Simulation summary

Within PBE+D4, a (112̄0)-oriented surface of trigonal ordered Ga₀.₂₅Al₀.₇₅N [P3m1] (6.3 Å film) is found to have a VBM depth below vacuum of 5.9 eV. The (100) surface of Cs2PdI6 [I4/mmm] (9.2 Å film) was studied in HSE06@PBE, where its VBM depth below vacuum equals 6.5 eV.